At the SevenNet-0 (machine-learned potential) level, ordered Ta0.5Nb0.5Tc (Fm-3m) shows a formation energy from the elements of -0.42 eV per atom. At the GGA-PBE level, the (010) surface of CdZnSe2 (Cm) (8.3 Å film) (remark: doubtful: it includes the strain energy of another functional's geometry) shows a surface formation energy of 0.21 J/m^2. According to GGA-PBEsol, the (110) surface of Hf4NbC5 (I4/mmm) (9.1 Å thick layer) has a density of states within about 0.2 eV of the Fermi energy of 0.210 states/eV per atom. According to GGA-PBEsol, a (100) film of HfO2 (about 10 Å thick) has a calculated smallest direct gap of 4.113 eV. At the GGA-PBEsol level, the (010) surface of ordered Na0.5Li0.5Ga4 (C2/m) (4.2 Å thick layer) (remark: doubtful) shows a density of states within about 0.2 eV of the Fermi energy of 0.197 states/eV per atom. According to GGA-PBE, rock-salt LuS (Fm-3m) has a density of states within about 0.4 eV of the Fermi energy of 0.399 states/eV per atom, a VRH shear modulus G of 41.46 GPa, a modulus of elasticity (Hill average) of 109.6 GPa, a c11 of 258.7 GPa, a c12 of 24.27 GPa and a c44 of 17.00 GPa. According to MACE-MPA-0 (machine-learned potential), the neutral V_Ge defect (site 3 of 3) in ordered Ge0.375Si0.625 (Pmm2) (germanium-rich, 32 atoms/cell) has a formation energy E_f of 2.58 eV. According to GGA-PBEsol, the neutral V_N defect (site 2 of 3) in TiMo3CN3 (P3m1) (32-atom host supercell, chemical potentials taken from the elemental phases) has a formation energy E_f of 3.23 eV. At the GGA-PBEsol level, the Hf_Nb defect in ordered Ta0.5Nb0.5C (P4/mmm) (site fraction 1/8) shows a density of states within about 0.4 eV of the Fermi energy of 0.325 states/eV per atom. At the RPBE level, the (110) surface of tantalum pentoxide (Cmmm) (11.0 Å thick layer) shows an electron affinity χ of 4.11 eV. Experimentally, Ta2O5 (phase not stated) has an electron affinity of 3.3 eV. According to r²SCAN, Ga2Al3As4Sb (R3m) has a CBM effective mass of 0.08 m₀. At the GGA-PBEsol level, Nb substituting for Sn in Cs2SnBrI5 (I4mm) (1 in 4) (remark: doubtful: the moment doesn't fit the electron count, so bands are partly filled on this k-mesh) shows a net spin magnetisation per cell of 0.500 μ_B and a maximum spin magnetic moment on a single atom of 0.276 μ_B. According to PET-MAD-S 1.6 (machine-learned potential), In6P2As3Sb (Cm) has an average volume per atom of 28.5 Å^3/atom. According to r²SCAN, ordered In0.2Ga0.6Al0.2P (R3m) has an a-axis length of 3.919 Å and a lattice parameter c of 48.19 Å. According to PBE+D3(BJ), a free-standing 2D crystal of ordered InSe0.5S0.5 (P-3m1) (3-layer) has an average nearest-neighbor distance ⟨d_NN⟩ of 2.593 Å, a z_max − z_min of the atomic positions of 21.72 Å and a mean interlayer distance of 8.223 Å. At the GGA-PBE level, Na2Sr6BiSbO12 (R-3) shows a crystallographic density D_x of 5.367 g cm⁻³, an average nearest-neighbor distance ⟨d_NN⟩ of 2.227 Å, an a-axis length of 9.971 Å, a lattice parameter c of 11.80 Å, a mean interatomic distance between bismuth and its 6 nearest neighbouring atoms of 2.132 Å and a mean interatomic distance between antimony and its 6 nearest neighbouring atoms of 2.034 Å.